First-principles data

Compound	Space group	System	Theory	Result
Al4BSb3As2	No. 8	-	PBE+D4	directionally averaged hole effective mass (harmonic mean) 0.189 m0
ordered Cd0.2Zn0.8Te0.1S0.5Se0.4	No. 6	-	Stillinger-Weber (force field)	Voigt–Reuss–Hill shear modulus 33.81 GPa; Hill-averaged Young's modulus 88.39 GPa; highest zone-center phonon frequency of the computed cell 445.9 cm⁻¹; ΔE_mix vs. Cm CdZn4S3Se2 and Cm CdZn4Te3Se2 1.636 meV/atom; Hill-averaged Poisson ratio 0.307; isotropic aggregate VP 4.973 km/s
Si3H	-	sheet, with Br for the outermost H	GGA-PBEsol	valence band maximum below the vacuum level 5.1 eV
ordered W0.25Mo0.75	No. 71	-	GGA-PBEsol	volume 15 A^3/atom